Calculated properties

1. In2SbCl (space group Pmn21), -1% uniaxial strain along [010]: HSE06@PBE theoretical smallest direct gap 0.933 eV
2. MoSSe (space group No. 187), under uniaxial strain of +0.5% in the [0001] direction: PBE0@PBE theoretical smallest direct gap 2.183 eV
3. Al2AsSb (space group No. 31), under uniaxial strain of -1.5% in the [010] direction: GW (G0W0@PBE) theoretical smallest direct gap 1.417 eV
4. ScAl3C3 (space group No. 194), (0001) in-plane biaxial strain of +2.25%, no out-of-plane cell relaxation: HSEsol theoretical smallest direct gap 2.261 eV